Calculated properties

## Hf4Pd3Se (Im-3m, #229)
DFT (PBEsol) results
density: 12.99 g/cm³
energy above competing phases: 220 meV/atom
states at Fermi level: 1.03 per eV per atom

## W2MoTc (Fm-3m, #225), (111) surface plane
DFT (PBEsol) results
surface energy: 3.41 J/m2

## zinc tin phosphide (Pmc2_1, #26)
r2SCAN+rVV10 results
formation energy: -0.26 eV/atom
measured: ZnSnP2 (I-42d): formation enthalpy = -86.6 kJ/mol

## fluorite-type barium bromide (Fm-3m, #225)
r2SCAN, averaged at 300 K, over all directions results
mean hole mass: 1.06 mₑ

## calcium peroxide (Immm, #71)
r2SCAN meta-GGA results
density: 3.15 g/cm³
energy above competing phases: 21 meV/atom
cohesive energy: 4.71 eV/atom
measured: CaO2 (I4/mmm): density = 3.23 g/cm³

## Zr2As3Se (P4mm, #99)
r2SCAN meta-GGA results
net magnetic moment: 0.00 μB/atom

## LaNb3O6 (P6322), no spin
r2SCAN meta-GGA results
calculated band gap: 1.59 eV

## TlV3O8 (P2_1/m, #11), temperature: 300, mass of: Tl, mass: 132.9
Boltzmann equation in r2SCAN+U, with Tl's mass set to 132.9 results
mean lattice thermal conductivity at 300 K by the Boltzmann equation in r2SCAN+U, with one element's mass changed: 1.10 W/(m K)
lattice thermal conductivity in its best direction at 300 K by the Boltzmann equation in r2SCAN+U, with one element's mass changed: 1.43 W/(m K)
lattice thermal conductivity in its worst direction at 300 K by the Boltzmann equation in r2SCAN+U, with one element's mass changed: 0.49 W/(m K)
ratio of the best direction's lattice thermal conductivity to the worst's at 300 K by the Boltzmann equation in r2SCAN+U, with one element's mass changed: 2.94
mean lattice thermal conductivity with one isotope of each element at 300 K by the Boltzmann equation in r2SCAN+U, with one element's mass changed: 1.10 W/(m K)
mean width of the phonons, as a share of their frequency, at 300 K by the Boltzmann equation in r2SCAN+U, with one element's mass changed: 3.73 %

## Tl4RaSe7 (Pc, #7), spin polarization neglected
r2SCAN+rVV10 results
formation energy: -0.58 eV/atom

## Pt5SbSe3 (P-1, #2)
r2SCAN meta-GGA results
volume: 19.4 Å³/atom

## Rh4AgIn5 (P4/m, #83), spin polarization neglected
r2SCAN meta-GGA results
density: 10.58 g/cm³
cohesive energy: 4.05 eV/atom
states at Fermi level: 0.391 per eV per atom

## Mg7Sn2Sb2 (R-3m, #166), temperature: 300, bands: hse06, carriers: electrons, doping: 19
r2SCAN's bands fitted to HSE06's (with spin-orbit coupling) results
band gap of the bands used, in HSE06 with spin-orbit coupling: 0.12 eV

## ErPtGa5 (P4/mmm), (101) surface
r2SCAN meta-GGA results
surface energy: 1.03 J/m2

## gallium nitride
AMSET (r2SCAN's bands fitted to HSE06's, with spin-orbit coupling) results
mobility of holes at 300 K by AMSET: 88 cm²/(V s)
peak power factor with holes at 300 K by AMSET: 29.2 μW/(cm K²)
Seebeck coefficient with 10¹⁹ holes per cm³ at 300 K by AMSET: 395 μV/K
peak figure of merit with holes at 300 K for an assumed lattice: 0.57
mobility of holes at 300 K by AMSET along the second-best axis: 95 cm²/(V s)
rate at which polar phonons scatter holes in the pure crystal at 300 K: 10.0 per ps
measured: hole mobility = 30 cm²/(V s) (wurtzite, 300 K)

## KSrBiTeO6 (P2_1, #4)
HSE06 hybrid DFT results
calculated band gap: 2.93 eV

## YMg5Al9C10 (Cm, #8)
r2SCANh results
calculated band gap: 2.21 eV